Computed values

| compound | symmetry | case | functional | result |
|---|---|---|---|---|
| La-Ag-Ga compound La$_{3}$Ag$_{2}$Ga$_{4}$ | C2/m | (010) surface plane, 9.2 Å thick | GGA-PBEsol | density of states within about 0.2 eV of the Fermi energy 0.832 states/eV per atom |
| orthorhombic LaInO$_{3}$ | Pnma | Ga$_{\mathrm{In}}$ defect, x_Ga = 25% | DD-r2SCANH | computed width of the largest electronic gap close to E$_{F}$ 5.438 eV; computed energy separation between the highest filled and lowest empty states 5.438 eV |
| In$_{5}$GaP$_{4}$Sb$_{2}$ | P3m1 | V$_{\mathrm{In}}^{0}$ defect (site 3 of 5), 36-atom supercell | HSE | computed energy separation between the highest filled and lowest empty states 0.000 eV |
| cesium palladium hydride Cs$_{2}$PdH$_{4}$ | P4$_{2}$/mnm | H$_{\mathrm{i}}^{0}$ defect, relative to the pure elements, supercell of 28 atoms | GGA-PBEsol | formation energy E$_{f}$ 0.75 eV |